Simulation summary

When molybdenum on the aluminum site (Mo$_{\mathrm{Al}}$) in corundum (Al$_2$O$_3$) (charge -1, spin 1, about C3 symmetry, nucleus: Al with 6 O at 1.80 to 2.00 Å, 3.29 Å from the atom with the most spin, mean of 3 alike) is calculated with r2SCAN on HSE06 geometries, the quadrupole coupling constant C$_Q$(²⁷Al) is -4.37 MHz and the ∫(ρ↑ − ρ↓) dV over the atom's Voronoi cell is 0.004 electrons.
We ran PBEsol on HSE06 geometries on the boron–beryllium complex (B$_{\mathrm{Al}}$–Be$_{\mathrm{Al}}$) in AlN (charge 0, spin 1/2, about C1 symmetry, nucleus: Al with 4 N at 1.86 to 1.96 Å, 1.96 Å from the atom with the most spin) and found that its quadrupole coupling constant C$_Q$(²⁷Al) is 6.22 MHz and its ∫(ρ↑ − ρ↓) dV over the atom's Voronoi cell is 0.003 electrons.